First-principles data

| formula | symmetry | theory | result |
|---|---|---|---|
| ThNb2Si2C | P4/mmm | GGA-PBEsol | ω_ln 21.8 meV; clean-limit London penetration depth 91 nm; intrinsic coherence length ξ_0 315 nm; Fermi-surface variation of the superconducting energy gap Δ 57 %; electron–phonon coupling constant times mean square phonon energy 431 meV² |
| CaHgPb | P6_3mc | GGA-PBEsol | ω_ln 6.5 meV; electron–phonon coupling constant times mean square phonon energy 31 meV² |
| Ra3Au2 | P4/mbm | GGA-PBEsol | ω_ln 4.8 meV; electron–phonon coupling constant times mean square phonon energy 6 meV² |
| KBaHg2 | Fm-3m | GGA-PBEsol | ω_ln 4.3 meV; clean-limit London penetration depth 60 nm; intrinsic coherence length ξ_0 176 nm; Fermi-surface variation of the superconducting energy gap Δ 28 %; electron–phonon coupling constant times mean square phonon energy 29 meV² |
| BaAgIn2Bi | I4mm | GGA-PBEsol | ω_ln 6.0 meV; clean-limit London penetration depth 79 nm; intrinsic coherence length ξ_0 532 nm; electron–phonon coupling constant times mean square phonon energy 39 meV² |
| TiBeB | P-6m2 | GGA-PBEsol | ω_ln 41.8 meV; clean-limit London penetration depth 45 nm; intrinsic coherence length ξ_0 4469 nm; electron–phonon coupling constant times mean square phonon energy 870 meV² |
| Zr3Bi | Pm-3n | GGA-PBEsol | ω_ln 9.5 meV; clean-limit London penetration depth 77 nm; intrinsic coherence length ξ_0 12 nm; Fermi-surface variation of the superconducting energy gap Δ 27 %; electron–phonon coupling constant times mean square phonon energy 230 meV² |
| YRh2B2C | I4/mmm | GGA-PBEsol | ω_ln 23.2 meV; clean-limit London penetration depth 49 nm; intrinsic coherence length ξ_0 3446 nm; electron–phonon coupling constant times mean square phonon energy 585 meV² |
| Sc2TlC | P6_3/mmc | GGA-PBEsol | ω_ln 11.7 meV; electron–phonon coupling constant times mean square phonon energy 125 meV² |
| LiGe2P2 | R-3m | GGA-PBEsol | ω_ln 10.2 meV; clean-limit London penetration depth 68 nm; intrinsic coherence length ξ_0 424 nm; Fermi-surface variation of the superconducting energy gap Δ 45 %; electron–phonon coupling constant times mean square phonon energy 171 meV² |
| Li2MoAgB4 | P-6m2 | GGA-PBEsol | ω_ln 31.6 meV; clean-limit London penetration depth 42 nm; intrinsic coherence length ξ_0 1004 nm; Fermi-surface variation of the superconducting energy gap Δ 159 %; electron–phonon coupling constant times mean square phonon energy 1049 meV² |
| TaSiP | P4/nmm | GGA-PBEsol | ω_ln 22.0 meV; electron–phonon coupling constant times mean square phonon energy 234 meV² |
| RaAg2 | P6/mmm | GGA-PBEsol | ω_ln 6.7 meV; electron–phonon coupling constant times mean square phonon energy 14 meV² |
| LuCoGa5 | P4/mmm | GGA-PBEsol | ω_ln 15.5 meV; electron–phonon coupling constant times mean square phonon energy 84 meV² |
| La3Ga | Pm-3m | GGA-PBEsol | ω_ln 6.7 meV; clean-limit London penetration depth 75 nm; intrinsic coherence length ξ_0 12 nm; Fermi-surface variation of the superconducting energy gap Δ 19 %; electron–phonon coupling constant times mean square phonon energy 115 meV² |
| BaMg | Pm-3m | GGA-PBEsol | ω_ln 8.8 meV; electron–phonon coupling constant times mean square phonon energy 48 meV² |
| LuGa3 | Pm-3m | GGA-PBEsol | ω_ln 13.1 meV; clean-limit London penetration depth 33 nm; intrinsic coherence length ξ_0 552 nm; Fermi-surface variation of the superconducting energy gap Δ 24 %; electron–phonon coupling constant times mean square phonon energy 126 meV² |
| LuWRe | Imma | GGA-PBEsol | ω_ln 14.7 meV; electron–phonon coupling constant times mean square phonon energy 66 meV² |
| YbZr3Ag2 | P4/mmm | GGA-PBEsol | ω_ln 10.6 meV; clean-limit London penetration depth 71 nm; intrinsic coherence length ξ_0 156 nm; Fermi-surface variation of the superconducting energy gap Δ 114 %; electron–phonon coupling constant times mean square phonon energy 112 meV² |
| Zr3GaH | Pm-3m | GGA-PBEsol | ω_ln 16.6 meV; clean-limit London penetration depth 61 nm; intrinsic coherence length ξ_0 105 nm; Fermi-surface variation of the superconducting energy gap Δ 27 %; electron–phonon coupling constant times mean square phonon energy 340 meV² |
| LiBeB | P21/m | GGA-PBEsol | ω_ln 42.7 meV; electron–phonon coupling constant times mean square phonon energy 700 meV² |
| LaThSb2 | R-3m | GGA-PBEsol | ω_ln 11.6 meV; electron–phonon coupling constant times mean square phonon energy 39 meV² |
| Ti6CO2 | P-31m | GGA-PBEsol | ω_ln 24.9 meV; clean-limit London penetration depth 94 nm; intrinsic coherence length ξ_0 14 nm; Fermi-surface variation of the superconducting energy gap Δ 19 %; electron–phonon coupling constant times mean square phonon energy 816 meV² |
| LiScRuGe | F-43m | GGA-PBEsol | ω_ln 16.1 meV; clean-limit London penetration depth 53 nm; intrinsic coherence length ξ_0 100 nm; Fermi-surface variation of the superconducting energy gap Δ 21 %; electron–phonon coupling constant times mean square phonon energy 256 meV² |